perovskite SrTiO3:Ba (1 Ba_Sr per 4 f.u.), (110) film at -2% biaxial strain, space group Pmm2, pseudocubic axes a ≤ b, single domain at 0 K and fixed strain
functional: LDA
remark: the same calculation in r2SCAN+rVV10 missed its lab check; functionals disagree over twofold along one direction; functionals disagree on how polar it is; for one orientation of the dopants; the cell is polar, so this may be a frozen ferroelectric's response; omits the quantum motion that keeps real SrTiO3 non-polar
directionally averaged static relative permittivity εr: 331
static k value in the film thickness direction: 419
static dielectric constant along a: 441
static dielectric constant along b: 441
static k value in the c direction: 109

Ga vacancy near the interface of Al2O3 on GaN(0001), 3.4 Å into the GaN from interface 1, the Ga face, (0001), of GaN against Al2O3, at a site bonded to 4 N
functional: r²SCAN
remark: one site in one model; a metastable level in HSE06; the defect moves or rebonds away from this site; includes a wider rearrangement of the stack; the same calculation in HSE06 missed its lab check
E(+1/0) − EV, with EV of GaN: 0.33 eV

monoclinic hafnium oxide (P2_1/c), oxygen-site carbon (C_{O}), on the O site with 3 Hf neighbours at a mean 2.08 Å, net spin 0 μB at charge +4 and 1 μB at charge +3, in a metastable form at charge +4
functional: DD-r²SCAN
remark: it has rearranged away from the named sites
total mass-weighted distortion ΔQ (+4/+3): 3.04 amu^½ Å
largest shift in atomic position between the relaxed +4 and +3 charge states: 0.21 angstrom

Cl_O defect in a-Ga-Zn-O (Ga/Zn = 1/2), at an O site originally bonded to Zn at 1.90 Å, Zn at 1.92 Å, Zn at 1.95 Å, Zn at 2.04 Å, Fermi level at the conduction band minimum, against ½Cl2 and ½O2
functional: r²SCAN
remark: a learned potential made the glass; not checked against measurements; one site in one model; includes a lasting rearrangement of the glass
E^f (q = +1): 1.26 eV

TiO2 glass, reaction Ti-O + H2O → Ti-OH + H-O of one molecule with one Ti-O bond, at one 2.02 Å bond picked as typical, with the attacked Ti bonded to 6 O, and the leaving O to 3 Ti at angles of 101° and 138° to the bond
functional: r²SCAN on r²SCAN+rVV10 geometries
remark: barely checked against measurements; a learned potential made the glass; other bonds change too; probably about 0.2 eV too low, to judge by coupled cluster on molecules; the search is unsure in glasses with a metal; the attacked bond doesn't fully break; a higher saddle may lie on the way
ETS (vs. free gas + empty glass): 1.69 eV

Ge-substituted InGaZnO4 (R3m, 25% of the In sublattice, 3.1×10²¹ cm⁻³), crystal with Ga and Zn in separate layers, periodic array of neutral dopants, at the undoped r2SCAN lattice, no spin-orbit coupling
functional: LAK on r²SCAN geometries
remark: not checked against measurements
electron–dopant coupling strength (RMS matrix element × cell volume, Δk = 1.12 Å⁻¹, 2.69 eV from the CB edge): 16 eV Å³

aqueous cleavage of the B-O bond of [B(OH)2F-OSiH3]⁻ (a cluster model of borosilicate glass) by acid hydrolysis with H3O⁺, 3 further explicit waters, etchant at 1 mol/L, dissociative path
functional: ωB97M-V/SMD//B3LYP-D4
remark: this method missed its lab check
activation free energy at 25 °C (largest rise from the reactants or any earlier minimum): 32.5 kJ/mol
decadic logarithm of the Eyring–Polanyi rate per bond in s⁻¹ at 25 °C with etchant at 1 mol dm⁻³: 7.1
Eyring log(k2/M⁻¹ s⁻¹) per bond at 25 °C and infinite dilution: 8.8

low-density amorphous InGaZnO4 (5.24 g/cm³), In atom (neighbours O at 2.10, 2.15, 2.20 and 2.32 Å; nearest metal Zn at 3.15 Å; 2.25 Å from the defect) with the most spin in its sphere at an O vacancy holding one H (charge 0; as H on metal; the missing O was bonded to 1 In, 1 Ga and 1 Zn; nearest metals Zn at 2.1 Å, Ga at 2.2 Å, In at 2.3 Å, Zn at 2.8 Å and In at 3.0 Å)
functional: r²SCAN
remark: a learned potential made the glass; this form is never the stable one in HSE06
s-projected atomic spin population (PAW sphere): 0.208 electrons
np↑ − np↓ within the atomic PAW sphere: 0.084 electrons
l = 2 spin population in the atom's PAW augmentation sphere: -0.001 electrons

α-cristobalite SiO2(101) with 4.9 single silanols per nm², reaction O-H* + TiF4 → O-TiF3* + HF (first ligand exchange), 1.63 nm² cell
functional: transition-state theory on r²SCAN+rVV10
remark: this method missed its lab check on barriers; the products lie above the transition state
log_10 k(400 °C) for barrier crossing by the adsorbed reactant (k in s⁻¹): 6.7

the reaction Al(N(CH3)2)(CH3)* → Al(N(CH3)2)* + CH3* on Al-terminated Al3Ti(110)
functional: optB88-vdW//rev-vdW-DF2
remark: the same calculation in rev-vdW-DF2 missed its lab check
activation energy from the adsorbed reactant: 1.23 eV

Mo–Os pair (neutral atoms, isolated), lowest electronic state found, head-on collision, by centre-of-mass energy
functional: scalar-relativistic CCSD(T)
remark: not checked against measurements; lacks spin-orbit coupling, which matters here; less sure, as one determinant describes the pair poorly
apsis of the collision at 1 eV: 1.679 angstrom
apsis of the collision at 3 eV: 1.632 angstrom
apsis of the collision at 10 eV: 1.523 angstrom
apsis of the collision at 100 eV: 1.158 angstrom

AlMe3 adsorbed on bare Si(111), with adatoms and rest atoms (2×2), coverage 0.65 per nm², intact
functional: r²SCAN+rVV10
remark: at best metastable, as a reacted form is lower in r2SCAN+rVV10
Q_Bader(adsorbate), net: 0.00 e
VL shift upon adsorption: 0.32 eV